{"compound": "bilayer of α-In2Se3-type In2S3 (fourfold side down) on α-In2Se3-type In2S3 (fourfold side up) sliding from AcBbA BcCaB to AcBbA CaAbC stacking", "system": "biaxially strained by -2%, stacking written from the bottom layer up, anion sites capitalized", "method": "r2SCAN+rVV10", "remark": "not checked against measurements; a layer's own planes slip at some shifts, so it may keep its form only by symmetry; a change to the β form may be easier than sliding", "sliding barrier [meV per unit cell]": 17.11, "sliding barrier per area [meV/Å²]": 1.375}
{"compound": "bilayer of GaSe-type GaInTe2 (Te-Ga-In-Te from the bottom) sliding from AbbA BccB to AbbA CaaC stacking", "system": "stacking order: bottom → top, anions: uppercase", "method": "r2SCAN+rVV10", "remark": "not checked against measurements", "sliding barrier (out of AbbA CaaC stacking) [meV per unit cell]": 17.89}